crystal  space group  system  theory  remark  result
a-SiC:H (42 at.% H, Si40C44H60)  -  reaction Si-H + HBr → Si-Br + H2 of one molecule with one Si-H bond, H bound to 1 Si is displaced from Si with 1 H and 3 C ligands, at a single representative 1.48 Å bond  r²SCAN on r²SCAN+rVV10 geometries  not checked against measurements; the glass is a bond-switching model  ΔE(free molecule + empty glass → pre-reaction complex) 0.87 eV
the reactant complex of the gas-phase protolysis Ti(OH)F3 + H2O → Ti(OH)2F2 + HF  -  singlet  ωB97X-D3(BJ)  -  r(H–F) for the bond made in the reaction 2.46 Å; Mayer bond index of the H-F bond that the reaction creates 0.00
Ge  Fd-3m  ordered alloy with S substituting for 1 of 16 Ge atoms, neutral Ge15S supercell, space group F-43m, (111)[11-2] shear, all other stress components relaxed  r2SCAN meta-GGA  -  strain normal to the shear plane at 1.4% shear strain 0.0 %; strain normal to the shear plane at 3.5% shear strain 0.1 %; strain normal to the shear plane at 7% shear strain 0.3 %; strain normal to the shear plane at 10.5% shear strain 0.5 %; strain normal to the shear plane at 14% shear strain 0.8 %; strain normal to the shear plane at 17.5% shear strain 0.9 %
Ru(0001)-p(2×2)-O (θ = 1/4, hcp sites)  -  C atom (bonded to 3 H and Al) of intact adsorbed AlMeCl2, areal coverage of 0.99 per square nanometer  r²SCAN ΔSCF on r²SCAN+rVV10 geometries  not checked against measurements; the hole is probably overscreened in this small cell  core-level C 1s binding-energy shift (relative to C bonded to 3 H and Al in gaseous AlMeCl2, after adding the adsorbate-free surface's work function) -1.49 eV; final-state (screening) part of the C 1s shift (relative to C bonded to 3 H and Al in gaseous AlMeCl2, after adding the adsorbate-free surface's work function) -1.41 eV
hexagonal GeO2  -  N substitutional on O paired with H at an interstitial site, defect charge 0, C1 point symmetry  PBEsol at r²SCAN's lattice  -  H···O distance from the defect H atom to the nearest acceptor it points toward 2.159 Å; d(N–H) at the defect 1.036 Å
SiC  P6_3mc  Nb_Si at an a-type edge threading dislocation, 4H, Burgers vector b = 1/3⟨11-20⟩, dislocation line ∥ [0001], (1-100) glide plane, most stable core found, one defect every 10.1 Å along the dislocation  r2SCAN meta-GGA  not checked against measurements  ε(+1/0) − E_VBM,bulk at the core 0.83 eV; +1/0 charge-state transition energy in the bulk crystal, away from the dislocation, referenced to the bulk valence band edge 1.78 eV; 0/-1 charge-state transition energy in the bulk crystal, away from the dislocation, referenced to the bulk valence band edge 2.41 eV
zinc-blende ZnS  -  Ga substitutional on Zn  HSE06 hybrid DFT  this charge state isn't settled  nearest-neighbor Ga-S distance (charge state +1) 2.30 Å; displacement of Ga from the lattice site in charge state +1 0.00 Å; nearest-neighbor Ga-S distance (charge state -1) 2.48 Å; displacement of Ga from the lattice site in charge state -1 1.36 Å
wurtzite AlN  P6_3mc  Sr substitutional on Al, charge +2, spin 3/2, about Cs symmetry, nucleus: Sr with 5 N at 2.26 to 2.93 Å, part of the defect, 2.3 Å from the atom with the most spin  PBEsol on HSE06 geometries  the ground state is unsure  Voronoi spin population of the atom 0.145 electrons